First-principles data

Crystal, Space group, Case, Functional, "Theoretical direct gap Eg,dir [eV]"
HfZrSeO5, Pm, -1.5% uniaxial strain along [010], r2SCAN50, 4.323